Crystal  Functional  Radiative lifetime [ns]
hBN with C on B(-1,-1) B(0,0) B(1,1) N(-1,-1) N(-2,-2) N(0,0) and O on N(-1,0) and Be on B(1,0) at (+1.8, +1.8)% strain  r2SCAN ΔSCF energy and orbital transition dipole, with a fixed refractive index  2.93
OV⁰ in 3C-SiC with back C at (−1, −1, +1)% strain  ΔSCF r2SCAN with transition dipole from the orbitals  23.0